Computed values

With r2SCAN+D3(BJ)-ATM, we obtain for neutral V$_{S}$ (site 2 of 6) in trigonal ordered Hf$_{0.6}$Zr$_{0.4}$S$_{1.2}$Se$_{0.8}$ [P3m1] (45 atoms per supercell, pure elements as reference) (remark: doubtful: it includes the strain energy of another functional's geometry) a formation energy E$_{f}$ of 4.04 eV.
With DFT-HSE06, we obtain for neutral V$_{Ta}$ (site 3 of 5) in trigonal ordered Ta$_{2.5}$Nb$_{1.5}$CN [P3m1] (48 atoms per supercell, pure elements as reference) (remark: doubtful: it includes the strain energy of another functional's geometry) a formation energy E$_{f}$ of 3.14 eV.
With PET-OMat-S (machine-learned potential), we obtain for neutral V$_{Mn}$ in tetragonal Mn$_{2}$Zr$_{2}$CGe$_{2}$ [I4/mmm] (35 atoms per supercell, pure elements as reference) a formation energy E$_{f}$ of 1.64 eV.
With DFT-r2SCAN, we obtain for neutral V$_{Sn}$ in tetragonal ordered SrCu$_{2}$Sn$_{0.5}$Ge$_{1.5}$ [P-4m2] (40 atoms per supercell, pure elements as reference) a formation energy E$_{f}$ of 1.14 eV.
Calculations on neutral Ni$_{i}$ in hexagonal Y$_{2}$Ni$_{2}$Te [P-6m2] (35 atoms per supercell, pure elements as reference) with DFT (LDA) (remark: doubtful: it includes the strain energy of another functional's geometry) yield a formation energy E$_{f}$ of 0.48 eV.
Calculations on neutral Pd$_{Cu}$ (site 3 of 3) in rhombohedral PdCu$_{6}$ [R-3m] (Cu-rich limit, 28-atom supercell) with DFT-r2SCAN yield a formation energy E$_{f}$ of -0.25 eV.
Calculations on neutral V$_{Mg}$ in tetragonal ordered Mg$_{0.25}$Cd$_{0.75}$Te [I-42m] (40 atoms per supercell, pure elements as reference) with DFT-r2SCAN (remark: doubtful) yield a formation energy E$_{f}$ of 3.97 eV.
Calculations on neutral V$_{Y}$ (site 2 of 3) in rhombohedral Y$_{5}$Zr$_{3}$N$_{8}$ [R-3m] (32 atoms per supercell, pure elements as reference) with mBEEF (remark: doubtful: it includes the strain energy of another functional's geometry) yield a formation energy E$_{f}$ of 4.21 eV.
Calculations on neutral Te$_{i}$ in trigonal ZrTaSe$_{2}$Te$_{2}$ [P-3m1] (24 atoms per supercell, pure elements as reference) with HSE06+D3(BJ) (remark: doubtful: it includes the strain energy of another functional's geometry) yield a formation energy E$_{f}$ of 1.44 eV.
Calculations on neutral Ta$_{Fe}$ in tetragonal Ta$_{5}$Mo$_{4}$Fe [P4/mmm] (40 atoms per supercell, pure elements as reference) with DFT-r2SCAN yield a formation energy E$_{f}$ of 0.42 eV.
Calculations on neutral V$_{Cd}$ (site 2 of 2) in orthorhombic Cd$_{2}$ZnS$_{3}$ [Pmn2$_{1}$] (24 atoms per supercell, pure elements as reference) with PET-OMat-S+D3(BJ) (machine-learned potential) yield a formation energy E$_{f}$ of 3.98 eV.
With DFT-HSE06, we obtain for neutral V$_{La}$ in orthorhombic La$_{2}$Pd$_{4}$ZnAl$_{3}$ [C222] (30 atoms per supercell, pure elements as reference) (remark: doubtful: it includes the strain energy of another functional's geometry) a formation energy E$_{f}$ of 3.72 eV.
Calculations on a neutral Se vacancy (site 5 of 5) in a sheet of VPt2SSe5 (27-atom cell, from the pure elements) with DFT-PBEsol yield a formation energy E$_{f}$ of 1.16 eV.
With DFT-PBEsol, we obtain for neutral V$_{N}$ (next to 5 Cr and 1 Ta) in tetragonal Ta$_{2}$NbCr$_{5}$N$_{4}$ [P4mm] (48 atoms per supercell, pure elements as reference) (remark: doubtful) a formation energy E$_{f}$ of 2.34 eV.
Calculations on neutral V$_{Hf}$ in tetragonal HfFeIr$_{2}$Co$_{2}$Ga$_{2}$ [P-4m2] (32 atoms per supercell, pure elements as reference) with DFT-PBEsol yield a formation energy E$_{f}$ of 3.91 eV.
With DFT-r2SCAN, we obtain for neutral V$_{Ge}$ (site 2 of 3) in tetragonal Y$_{2}$CuNi$_{3}$Ge$_{4}$ [P-4m2] (30 atoms per supercell, pure elements as reference) a formation energy E$_{f}$ of 1.70 eV.
Calculations on neutral Si$_{B}$ (9-fold site) in orthorhombic Fe$_{6}$B$_{2}$Si [Immm] (36 atoms per supercell, pure elements as reference) with DFT-r2SCAN (remark: doubtful: it includes the strain energy of another functional's geometry) yield a formation energy E$_{f}$ of 2.33 eV.
Calculations on neutral Xe$_{i}$ in monoclinic KMgAgS$_{2}$ [P2/c] (40 atoms per supercell, pure elements as reference) with DFT-r2SCAN yield a formation energy E$_{f}$ of 1.86 eV.
Calculations on neutral K$_{i}$ in hexagonal KLuO$_{2}$ [P6$_{3}$/mmc] (32 atoms per supercell, pure elements as reference) with DFT-PBEsol (remark: doubtful) yield a formation energy E$_{f}$ of 5.76 eV.
Calculations on a neutral Mo vacancy (site 1 of 2) in HfTiMo2N2 [Pm] (24-atom cell, from the pure elements) with DFT-HSE06 (remark: doubtful: it includes the strain energy of another functional's geometry) yield a formation energy E$_{f}$ of 2.34 eV.
With DFT-HSE06, we obtain for neutral V$_{Sc}$ (site 2 of 2) in monoclinic ScGeSbTe$_{4}$ [Cm] (42 atoms per supercell, pure elements as reference) (remark: doubtful: it includes the strain energy of another functional's geometry) a formation energy E$_{f}$ of 5.12 eV.
Calculations on neutral V$_{Se}$ (site 1 of 6) in trigonal ordered HfS$_{0.25}$Se$_{1.5}$Te$_{0.25}$ [P3m1] (36 atoms per supercell, pure elements as reference) with HSE06+D3(BJ) (remark: doubtful: it includes the strain energy of another functional's geometry) yield a formation energy E$_{f}$ of 4.39 eV.
With DFT (LDA), we obtain for a neutral N interstitial in Pd9Au2Zn [P4/mmm] (24-atom cell, from the pure elements) (remark: doubtful: it includes the strain energy of another functional's geometry) a formation energy E$_{f}$ of 0.33 eV.
Calculations on neutral V$_{Br}$ in hexagonal FrMnBr$_{3}$ [P6$_{3}$/mmc] (30 atoms per supercell, pure elements as reference) with DFT-HSE06 (remark: not the ground state; doubtful: it includes the strain energy of another functional's geometry) yield a formation energy E$_{f}$ of 3.90 eV.